threefold vacancy beside Sr in HfO2, 4 nm on 1 nm of SiO2 with a dipole of +0.2 V; PBEsol; equivalent SiO₂ thickness: 1.90 nm